| Compound | Symmetry | System | Functional | Result |
|---|---|---|---|---|
| Ag₂GeSTe₂ | Cmc2₁, #36 | - | HSE06 hybrid DFT | unit-cell parameter a 13.30 Å; cell parameter along the b axis 7.448 Å; length of lattice vector c 6.826 Å; ρ 5.654 g/cm3; mean NN distance 2.478 Å; shortest interatomic distance d_min 2.312 Å |
| Cs₂ScCl₅ | P4/mmm, #123 | point defect Mg_Sc, 1 in 4 | r2SCAN meta-GGA | unit-cell parameter a 7.425 Å; length of lattice vector c 5.071 Å; mean dopant-site bond length (CN = 6) 2.481 Å; relative change in volume per atom -1.455 % |
| CaCu₂AlS₄ | I4̄2m, #121 | - | r2SCAN meta-GGA | unit-cell parameter a 6.311 Å; length of lattice vector c 7.549 Å |
| Hf₂TiO₆ | P4₂/mnm, #136 | point defect Sb_Ti, 1 in 4 | r2SCAN meta-GGA | unit-cell parameter a 4.775 Å; length of lattice vector c 9.489 Å; mean dopant-site bond length (CN = 6) 2.063 Å; relative change in volume per atom 1.746 % |